DFT results

HSE06 gives the point defect N_i in baddeleyite (ZrO2) (charge 0, spin 1/2, about C1 symmetry, nucleus: O with 3 Zr at 2.05 to 2.17 Å, 2.52 Å from the atom with the most spin) (remark: this charge is never the stable one) an isotropic ¹⁷O hyperfine constant A_iso of -14.1 MHz, an anisotropic ¹⁷O hyperfine coupling constant b (A∥ = a + 2b) of -8.15 MHz, an e²qQ/h for ¹⁷O of -0.81 MHz, a η of 0.88, a Voronoi spin population of the atom of 0.046 electrons and a N_s↑ − N_s↓ in the atom's PAW sphere of 0.002 electrons.

r²SCAN on HSE06 geometries gives the point defect C_O in alpha-quartz SiO2 (P3_221) (charge +1, spin 1/2, about C1 symmetry, nucleus: O with 1 C at 1.38 Å and 1 Si at 1.67 Å, 1.38 Å from the atom with the most spin) (remark: this charge is never the stable one; in a test radical the isotropic part was over 25% off the all-electron value) an isotropic ¹⁷O hyperfine constant A_iso of -31.1 MHz and an anisotropic ¹⁷O hyperfine coupling constant b (A∥ = a + 2b) of -25.1 MHz.

HSE06 gives Al on Ti's site in rutile TiO2 (P42/mnm) (charge 0, spin 1/2, about C1 symmetry, nucleus: O with 3 Ti at 1.90 to 2.02 Å, 2.77 Å from the atom with the most spin, mean of 2 alike) an isotropic ¹⁷O hyperfine constant A_iso of -4.97 MHz, an anisotropic ¹⁷O hyperfine coupling constant b (A∥ = a + 2b) of -4.08 MHz, a Voronoi spin population of the atom of 0.022 electrons, a N_s↑ − N_s↓ in the atom's PAW sphere of 0.001 electrons and a PAW-sphere p spin population of the atom of 0.020 electrons.

r²SCAN on HSE06 geometries predicts that Fe on Al's site in α-Al2O3 (R-3c) (charge +2, spin 3/2, about C3 symmetry, nucleus: O with 4 Al at 1.84 to 2.00 Å, 3.48 Å from the atom with the most spin, mean of 3 alike) (remark: in a test radical the isotropic part was over 25% off the all-electron value) has an isotropic ¹⁷O hyperfine constant A_iso of -1.01 MHz and an anisotropic ¹⁷O hyperfine coupling constant b (A∥ = a + 2b) of -0.93 MHz.

DD-PBE0 on HSE06 geometries gives Ga_Zn–V_Zn in InGaZnO4 (P2/m) (Ga and Zn ordered in rows, charge 0, spin 1/2, about Cs symmetry, nucleus: O with 3 In at 2.22 Å, with the most spin) (remark: this charge is never the stable one) an isotropic ¹⁷O hyperfine constant A_iso of -48.4 MHz, an anisotropic ¹⁷O hyperfine coupling constant b (A∥ = a + 2b) of -125 MHz, an e²qQ/h for ¹⁷O of -14.0 MHz and a Voronoi spin population of the atom of 0.853 electrons.

DD-PBE0 on HSE06 geometries predicts that the point defect Li_Hf in baddeleyite-type HfO2 (charge -2, spin 1/2, about C1 symmetry, nucleus: O with 2 Hf at 2.14 to 2.21 Å and 1 Li at 2.18 Å, with the most spin) (remark: this charge is never the stable one) has an isotropic ¹⁷O hyperfine constant A_iso of -39.9 MHz, an anisotropic ¹⁷O hyperfine coupling constant b (A∥ = a + 2b) of -128 MHz, an e²qQ/h for ¹⁷O of -15.4 MHz and a Voronoi spin population of the atom of 0.879 electrons.

HSE06 predicts that C on O's site in HfZrO4 (Pc) (polar orthorhombic phase, Hf and Zr in alternate (001) planes, charge -1, spin 1/2, on the O site with 2 Hf and 2 Zr at a mean 2.19 Å, about C1 symmetry, nucleus: O with 2 Zr at 2.02 to 2.16 Å and 1 Hf at 2.15 Å, 2.84 Å from the atom with the most spin) (remark: this charge is never the stable one) has an isotropic ¹⁷O hyperfine constant A_iso of -6.46 MHz, an anisotropic ¹⁷O hyperfine coupling constant b (A∥ = a + 2b) of -2.59 MHz, an e²qQ/h for ¹⁷O of 1.54 MHz, a η of 0.62, a Voronoi spin population of the atom of 0.015 electrons and a N_s↑ − N_s↓ in the atom's PAW sphere of 0.001 electrons.

r²SCAN on HSE06 geometries gives Al_Ga–O_i in monoclinic Ga2O3 (charge -1, spin 1/2, on the Ga site with 6 O at a mean 2.00 Å, about C1 symmetry, nucleus: O with 2 Ga at 1.99 to 2.00 Å and 2 O at 2.12 to 2.13 Å, part of the defect and with the most spin) (remark: this charge is never the stable one; in a test radical the isotropic part was over 25% off the all-electron value) an isotropic ¹⁷O hyperfine constant A_iso of -86.9 MHz and an anisotropic ¹⁷O hyperfine coupling constant b (A∥ = a + 2b) of -111 MHz.